Simulation summary

Crystal	Space group	Case	Functional	Remark	Result	observed
CuAu-ordered AlGaAs2	P-4m2	-	PBE	doubtful	average high-frequency dielectric constant 12.10	-
Mg3CTe	Pm-3m	(001)-plane biaxial strain: +1.6%	PBEsol	doubtful	average high-frequency dielectric constant 12.16	-
Cs2LiBiBr6	Fm-3m	-	PBEsol	-	average high-frequency dielectric constant 4.001; mean long-wavelength refractive index 2.000; ne − no 0.000	-
hexagonal La2O3	-	biaxially strained by -4.5% in the (11-20) plane, cell otherwise fixed	r2SCAN	-	average high-frequency dielectric constant 4.639; mean long-wavelength refractive index 2.154	unstrained La2O3 (P-3m1): electronic permittivity 4 (from refractive index squared), refractive index 2.03 (at 589 nm, only one index listed)